DFT results

## Na2O3Pd [C2/m]
r2SCAN results
high-frequency edge of the phonon DOS: 598 cm^-1
highest zone-center longitudinal optical phonon frequency: 598 cm^-1
average phonon frequency ⟨ω⟩: 341 cm^-1
first-moment Debye temperature: 655 K
widest phononic band gap: 50 cm^-1
ZPVE: 63.5 meV per atom

## AgAlSTe [Cc]
r2SCAN+rVV10 results
high-frequency edge of the phonon DOS: 466 cm^-1
highest zone-center longitudinal optical phonon frequency: 466 cm^-1
average phonon frequency ⟨ω⟩: 185 cm^-1
first-moment Debye temperature: 356 K
widest phononic band gap: 44 cm^-1
ZPVE: 34.5 meV per atom